crystal, case, method, remark, shortest lattice parameter of the pseudocubic cell [angstrom], intermediate axis length of the pseudocubic unit cell [angstrom], longest pseudocubic axis [angstrom]
"HfO₂:Y,Sc (P21/c monoclinic), Y on 6.25% and Sc on 6.25% of cation sites, compensating vacancies on 3.12% of O sites", "stress-free, one quasi-random Hf28Y2Sc2O62 cell", LDA, not checked against measurements, 5.091, 5.132, 5.238
tetragonal (P42/nmc) Hf0.5Zr0.5O2 with P on 12.5% of the cation sites and compensating vacancies on 3.12% of the cation sites, "stress-free, one quasi-random Zr14Hf13P4O64 cell", LDA, "not checked against measurements; the tetragonal cell is distorted, and is tetragonal only on average", 4.986, 4.993, 5.196
"Ti-doped t-HfO₂ (P42/nmc, 6.25% Ti on cation sites)", "clamped to the polar phase's (001) plane at -3% biaxial strain, in its own lowest orientation, one quasi-random Hf30Ti2O64 cell", r2SCAN, "not checked against measurements; the tetragonal cell is distorted, and is tetragonal only on average", 4.861, 5.085, 5.303
"La-substituted Pbca Hf₀.₅Zr₀.₅O₂ (antipolar orthorhombic), La/(all cations) = 12.5%, compensating O vacancy site fraction = 3.12%", "stress-free, one quasi-random Hf14Zr14La4O62 cell", LDA, not checked against measurements, 5.034, 5.107, 5.236
"P42/nmc tetragonal Hf₀.₅Zr₀.₅O₂, Ca on 6.25% of cation sites, compensating O vacancies on 3.12% of O sites", "clamped to the polar phase's (001) plane at +2% biaxial strain, in its own lowest orientation, one quasi-random Hf15Zr15Ca2O62 cell", r2SCAN, "not checked against measurements; the tetragonal cell is distorted, and is tetragonal only on average", 5.059, 5.158, 5.378
"Gd/Ge co-doped ZrO₂ (6.25/3.12 cat.%, antipolar o-phase, Pbca) with 1.56% of its O sites vacant for charge balance", "stress-free, one quasi-random Zr29Gd2GeO63 cell", r2SCAN, not checked against measurements, 5.073, 5.101, 5.278
"Pbcn-phase HfO₂ with B substituting 6.25% of the cations, compensated by O vacancies at 1.56% of O sites", "stress-free, one quasi-random Hf30B2O63 cell", r2SCAN, not checked against measurements, 4.889, 5.198, 5.744
"O-deficient, Sr-doped monoclinic Hf₀.₇₅Zr₀.₂₅O₂ (P21/c), 3.12% of cation sites holding Sr and 1.56% of O sites empty for charge neutrality", "stress-free, one quasi-random Hf23Zr8SrO63 cell", LDA, not checked against measurements, 5.069, 5.164, 5.234
monoclinic P21/c phase of HfO₂ with 6.25 cat.% Sn and an uncompensated O-vacancy site fraction of 1.56%, "stress-free, one quasi-random Hf30Sn2O63 cell", LDA, not checked against measurements, 5.038, 5.145, 5.218
"Lu,Nb co-doped antipolar orthorhombic Pbca ZrO₂ with 12.5% Lu and 12.5% Nb on the cation sites", "stress-free, one quasi-random Zr24Lu4Nb4O64 cell", PBEsol, not checked against measurements, 5.019, 5.076, 5.243
"Y-Ta co-doped m-Hf₀.₅Zr₀.₅O₂ (P21/c), 6.25 cat% Y and 6.25 cat% Ta", "clamped to the polar phase's (001) plane at +2% biaxial strain, in its own lowest orientation, one quasi-random Hf14Zr14Y2Ta2O64 cell", r2SCAN, not checked against measurements, 5.155, 5.162, 5.378
"P42/nmc tetragonal Hf₀.₅Zr₀.₅O₂, Mg on 3.12% of cation sites, compensating O vacancies on 1.56% of O sites", "stress-free, one quasi-random Zr16Hf15MgO63 cell", r2SCAN, not checked against measurements, 5.078, 5.079, 5.199